Calculated properties

compound	system	theory	remark	result
atomic H on I-precovered Ru(0001) (4.9 I/nm²)	supercell area of 1.02 nm²	rev-vdW-DF2	this method missed its lab check on clean surfaces	formation energy (against H2(g)) -0.36 eV; change in adsorption energy from the clean surface (positive if weaker) 0.26 eV
SiH3 on Si-terminated tetragonal MoSi2(112) with 6.5 preadsorbed Br atoms per nm²	supercell area of 1.24 nm²	rev-vdW-DF2	this method missed its lab check on clean surfaces; the surface itself rearranges; the layer rearranges into a higher form than its reference, and a lower one may exist; the layer has a lower arrangement that the search missed	formation energy (against SiH4(g) and H2(g)) -0.06 eV; change in adsorption energy from the clean surface (positive if weaker) 0.72 eV
CH3C(CH)CH2 adsorbed on Al/Cu-terminated θ-CuAl2(101)	-	r²SCAN+rVV10//rev-vdW-DF2	the same calculation in rev-vdW-DF2 missed its lab check	formation energy (against CH4(g) and H2(g)) 3.88 eV
PF3-precovered Ir(111) (2.9 PF3 per nm²) with adsorbed CH3CHI	supercell area of 1.03 nm²	rev-vdW-DF2	this method missed its lab check on clean surfaces; an adsorbed state may be short-lived	formation energy (against CH4(g), HI(g) and H2(g)) 0.65 eV
interstitial oxygen near the interfaces of SiO2 with the two polar faces of 4H-SiC (model 3)	0.3 Å into the 4H-SiC from interface 1, the Si face, (0001), of 4H-SiC against SiO2, bonded to 2 Si at charge 0, bonded to 2 Si at charge -2, Fermi level at the VBM of 4H-SiC, against O2 molecules	HISS	one site in one model; the defect moves or rebonds away from this site; not checked against measurements	formation energy (charge 0) 0.78 eV
Al(CH3)2 adsorbed on the Al/Ni-terminated (110) surface of NiAl at an acetylacetonate precoverage of 2.4 nm⁻²	1.64 nm² cell, acac: acetylacetonate	rev-vdW-DF2	this method missed its lab check on clean surfaces	formation energy (against Al(s), CH4(g) and H2(g)) 0.05 eV
extra O atom at an interstitial site near the amorphous Hf0.5Zr0.5O2/amorphous SiO2 interface	on the a-Hf0.5Zr0.5O2 side, 5.8 Å from interface 2, bonds: 2 O at charge +2, 1 Hf and 2 Zr at charge -2, Fermi level at the valence band maximum of a-Hf0.5Zr0.5O2, chemical potential from O2 molecules	HSE06	one site in one model; the defect moves or rebonds away from this site; not converged with the cell's size; its depth differs with its charge; not checked against measurements	formation energy (charge -2) 4.59 eV
SiCl on Si-precovered (11.8 nm⁻²), Si-terminated TaSi2(10-12)	supercell area of 1.53 nm²	optB88-vdW//rev-vdW-DF2	the same calculation in rev-vdW-DF2 missed its lab check on clean surfaces; the surface itself rearranges; the layer rearranges into a higher form than its reference, and a lower one may exist	formation energy (against SiH4(g), HCl(g) and H2(g)) -1.38 eV; change in adsorption energy from the clean surface (positive if weaker) 0.09 eV
Al_Si near the Si3N4/Al0.25Ga0.75N heterointerface on the polar faces	2.6 Å into the amorphous Si3N4 from interface 1, the metal face, (0001), of Al0.25Ga0.75N against Si3N4, at a site bonded to 4 N, Fermi level at the VBM of Al0.25Ga0.75N, against fcc Al and Si	HSE06	one site in one model; the defect moves or rebonds away from this site; not converged with the cell's size; a hybrid's energy for a metal is a doubtful reference; not checked against measurements	formation energy (charge +2) -0.67 eV; formation energy (charge +1) 0.39 eV
COOH adsorbed on the Mo(321) surface precovered with 7.2 × 10^14 Cl atoms/cm²	supercell area of 1.11 nm²	optB88-vdW//rev-vdW-DF2	the same calculation in rev-vdW-DF2 missed its lab check on clean surfaces	formation energy (against H2O(g), CH4(g) and H2(g)) 0.93 eV; change in adsorption energy from the clean surface (positive if weaker) 0.62 eV
O vacancy near the interface of SiO2 on relaxed Si0.25Ge0.75(001)	4.4 Å deep in amorphous SiO2 from interface 2, site coordinated to 2 Si, EF = 0 measured from the Si0.25Ge0.75 VBM, molecular O2 reference	HSE06	one site in one model; not checked against measurements	formation energy (charge 0) 5.21 eV
oxygen interstitial (O_i) in a-In-Ga-Zn-O with In:Ga:Zn = 1:2:1	at a site where it rests at charge 0 as a peroxide ion, with O bonded to In at 2.11 Å, Zn at 2.11 Å, and O bonded to Ga at 1.85 Å, In at 2.32 Å, Fermi level at the conduction band minimum, against ½O2	HSE06 (relaxed in HSE06)	a learned potential made the glass; not checked against measurements, and a related check on crystals missed; one site in one model	formation energy (charge -1) -0.02 eV
Ni(CH3CH(CH3)NC(CH3)NC(CH3)CH3)(iPr-amd) adsorbed on Al-terminated Ni2Al3(10-11)	iPr-amd: N,N'-diisopropylacetamidinate	rev-vdW-DF2	this method missed its lab check; some starts fell apart, so it may be short-lived	formation energy (against Ni(s), CH4(g), NH3(g) and H2(g)) 10.15 eV
RhCp(CO) adsorbed on Rh(100)	-	RPBE//rev-vdW-DF2	the same calculation in rev-vdW-DF2 missed its lab check; a ligand is bound by another atom than usual; an adsorbate's ring lies on the surface, and has nearly left its metal	formation energy (against Rh(s), CH4(g), H2O(g) and H2(g)) 7.52 eV
Si-terminated IrSi(011) (axes b < a < c) with 2.5 Cl per nm² preadsorbed plus adsorbed atomic H	supercell area of 1.57 nm²	r²SCAN+rVV10//rev-vdW-DF2	the same calculation in rev-vdW-DF2 missed its lab check on clean surfaces	formation energy (against H2(g)) -0.65 eV; change in adsorption energy from the clean surface (positive if weaker) -0.12 eV
In vacancy near the interface of pseudomorphic In0.5Ga0.5As on InP(001)	2.2 Å into the In0.5Ga0.5As from interface 1, at a site bonded to 4 As, Fermi level at the VBM of In0.5Ga0.5As, against tetragonal In	HSE06	one site in one model; the defect moves or rebonds away from this site; not converged with the cell's size; a hybrid's energy for a metal is a doubtful reference; not checked against measurements	formation energy (charge 0) 3.34 eV